formula; symmetry; system; experiment; method; remark; result
beta-Ga2O3; C2/m; vacancy of Ga, on the Ga site with 4 O neighbours at a mean 1.84 Å, net spin 1 μB at charge -2 and 0 μB at charge -3, in a metastable form at charge -3; -; hybrid DFT (HSE06); "one charge is never the lowest (negative U); an unsure charge correction"; "(3−/2−) thermodynamic transition level above the valence band edge 2.33 eV; (3−/2−) thermodynamic transition level below the conduction band edge 1.88 eV"
2H-molybdenum diselenide; P6_3/mmc; Ti(Mo); -; DD-RSH-CAM; "less sure for a partly filled d or f shell; this method missed its lab check"; "(2−/1−) thermodynamic transition level above the valence band edge 0.74 eV; (2−/1−) thermodynamic transition level below the conduction band edge 0.65 eV"
ordered Hf0.5Zr0.5O2; P-1; Au(Hf), chemically ordered alloy; -; r2SCAN with HSE06 band edges; "spin-orbit coupling matters here, and is left out; less sure for a partly filled d or f shell; the host's gap may be too narrow"; "(1−/1+) thermodynamic transition level above the valence band edge 1.47 eV; (1−/1+) thermodynamic transition level below the conduction band edge 3.91 eV"
zinc blende ZnSe; -; boron atom occupying a zinc lattice site; ZnSe (F-43m): defect level below the conduction band = 25.6 meV (for B, donor); r2SCAN with HSE06 band edges + a hydrogenic model with r2SCAN's band mass; "not converged with the cell's size; the host's gap may be too narrow; this method missed its lab check"; "(0/1+) thermodynamic transition level above the valence band edge 2.40 eV; (0/1+) thermodynamic transition level below the conduction band edge 0.02 eV"
Pd_W in free-standing monolayer 2H-WSe2; -; -; -; r2SCAN+rVV10 with spin–orbit coupling; such values missed their lab check; "(2−/1−) thermodynamic transition level above the valence band edge 1.86 eV; (2−/1−) thermodynamic transition level below the conduction band edge -0.45 eV; vacuum-aligned ε(-1/-2) -3.23 eV"
zinc-blende Ge0.5Si0.5; F-43m; N(Ge); -; r2SCAN with HSE06 band edges; this method missed its lab check; "(1−/0) thermodynamic transition level above the valence band edge 0.83 eV; (1−/0) thermodynamic transition level below the conduction band edge 0.26 eV"
o-hafnium oxide; Pca2_1; S(O), 4a site, nearest neighbours 3 Hf + 1 O, d_avg = 2.21 Å; -; G0W0@r2SCAN + r2SCAN relaxation energies; "an unsure finite-size correction; the host's gap may be too narrow; not converged with the cell's size; not checked against measurements"; (2+/4+) thermodynamic transition level above the valence band edge 1.15 eV
Pt on Mo's site beside an adatom of H in free-standing monolayer 2H-MoS2; -; -; -; rev-vdW-DF2; such values missed their lab check; "(1+/2+) thermodynamic transition level above the valence band edge -0.58 eV; (1+/2+) thermodynamic transition level below the conduction band edge 2.30 eV; vacuum-aligned ε(+2/+1) -6.74 eV; (0/1+) thermodynamic transition level above the valence band edge 0.39 eV; (0/1+) thermodynamic transition level below the conduction band edge 1.34 eV; vacuum-aligned ε(+1/0) -5.77 eV"
interstitially incorporated Cu in amorphous HfO2; -; averaged over the lowest-energy site in each cell; -; r2SCAN+rVV10 on r2SCAN geometries; "not checked against measurements; a learned potential made the glass"; (1+/2+) thermodynamic transition level above the valence band edge 1.48 eV
B-tantalum pentoxide; -; Bi(Ta); -; hybrid DFT (HSE06); "spin-orbit coupling matters here, and is left out; the carriers may be the host's own; a charge may not be stable; the host's gap is unsure"; "(1+/2+) thermodynamic transition level above the valence band edge 0.36 eV; (1+/2+) thermodynamic transition level below the conduction band edge 4.40 eV"
indium phosphide; -; Al(i); -; DD-RSH-CAM + a hydrogenic model with r2SCAN's band mass; "a lower state may be missing; this method missed its lab check"; "(0/1+) thermodynamic transition level above the valence band edge 1.45 eV; (0/1+) thermodynamic transition level below the conduction band edge 0.00 eV"
h-boron nitride; -; Ag(B); -; r2SCAN+rVV10 with HSE06 band edges + a polaron self-interaction correction; "less sure for a partly filled d or f shell; may be too deep; the host's gap may be too narrow"; "(2−/1−) thermodynamic transition level above the valence band edge 4.19 eV; (2−/1−) thermodynamic transition level below the conduction band edge 1.33 eV"